| formula | space group | case | functional | remark | highest-frequency Γ mode without LO–TO splitting [cm⁻¹] |
|---|---|---|---|---|---|
| In2Al2N3As | Pmm2 | - | SevenNet-l3i5 (machine-learned potential) | doubtful: it relaxed to a cell whose proportions differ from the given one's by over 8%; without LO-TO splitting | 623 |
| Ni3 Si3 Ti2 Zr1 | P3m1 | (0001) in-plane biaxial strain of +3%, no out-of-plane cell relaxation | r2SCAN | without LO-TO splitting | 341 |
| BaMg2As2 | I4/mmm | - | r2SCAN | without LO-TO splitting | 308 |
| Pb3 Se1 Sn2 Te4 | I4mm | pressure: 6 GPa | PBEsol | without LO-TO splitting | 140 |
| Cd1 Cs1 Na1 Te2 | I4̄m2 | - | LDA | without LO-TO splitting | 218 |
| Ba1 Ga1 Zn1 | P6̄m2 | - | r2SCAN | without LO-TO splitting | 178 |
| Ca1 O6 Sn1 Y2 | R3 | +4.5% (101̄0) biaxial strain | PBEsol | without LO-TO splitting | 557 |
| Au1 Pd1 Zr4 | P4/mmm | - | LDA | without LO-TO splitting | 233 |
| Ag2HgGeSSe3 | Cm | - | r2SCAN | without LO-TO splitting | 354 |
| Cs1 Li1 Te2 Zn1 | I4̄m2 | - | PBEsol | without LO-TO splitting | 333 |
| Ag1 Sn2 | Fm3̄m | -1.6% (111) biaxial strain | PBEsol | without LO-TO splitting | 120 |
| Ba1 Bi1 Mo1 O6 | P312 | - | r2SCAN | without LO-TO splitting | 702 |